Simulation summary

Formula; Symmetry; System; Method; Remark; Lowest optical phonon at the zone centre (negative if imaginary) [cm⁻¹]
InSeCl7; P1, triclinic; -; PET-MAD-S 1.6+D3(BJ) (machine-learned potential); -; 32.86
Zn2Cd3MgTe6; P3m1, trigonal; -; DFT-PBEsol; -; 17.95
Ti2SiGeO8; I-4m2, tetragonal; -; SevenNet-l3i5+D3(BJ) (machine-learned potential); -; 125.8
AlSi4Mo5; P4/mmm, tetragonal; -; PET-OMAD-S (machine-learned potential); -; 60.74
LuAuP2; P4/nmm; -; MACE-MPA-0 (machine-learned potential); -; -247.2
hafnium germanate (HfGeO4); Cmmm, orthorhombic; -; SevenNet-0 (machine-learned potential); -; 133.3
Gd3CaSe4; Cmmm, orthorhombic; -; SevenNet-0 (machine-learned potential); not the ground state; 40.52
NiFe6Mn; Pmm2, orthorhombic; -; MEAM (force field); -; 80.17
HfZr4In; P4/mmm; -; PET-OMat-S (machine-learned potential); -; 47.95
VNb2TaN4; Pmm2, orthorhombic; +2% (001) biaxial strain; DFT-PBEsol; -; 174.6
PbPt7; Fm-3m, cubic; -; DFT-PBEsol; -; 71.32
SbGaNAs; Pmm2, orthorhombic; -; MACE-MPA-0 (machine-learned potential); doubtful: it relaxed to a cell whose proportions differ from the given one's by over 8%; -31.28
TaNbMo2; Pmmm; -3% biaxial strain in the (010) plane; MACE-MPA-0 (machine-learned potential); -; 152.4
PtU; Cmcm, orthorhombic; -; DFT-PBEsol; doubtful: a label or description may not fit the structure that was computed; 65.21
LiGe2; R-3m, rhombohedral; -; PET-OMat-S (machine-learned potential); -; 174.1
AlLuZnSe4; I-4, tetragonal; -; DFT (r2SCAN); -; 62.05
Ga4Rh6NbTi; Cmmm, orthorhombic; -; DFT-PBEsol; -; 88.51
As3Se3O; P6_3/m, hexagonal; -; SevenNet-0 (machine-learned potential); doubtful: it relaxed to a cell whose proportions differ from the given one's by over 8%; -93.24
HgMnSSe; P3m1, trigonal; -; MACE-MPA-0 (machine-learned potential); not the ground state; 29.18
Pd5Co; R32, rhombohedral; -; DFT-PBEsol; -; 88.90
C15 LaNi2; Fd-3m; -; DFT (r2SCAN); -; 98.82
GaHg2CuSe3S; Cm, monoclinic; -; PET-OMat-S (machine-learned potential); -; 31.41
Fe7Ni; P2/m; -; DFT-PBEsol; -; 93.69
Al2La4O; I4/mmm, tetragonal; -; MACE-MPA-0 (machine-learned potential); -; 26.52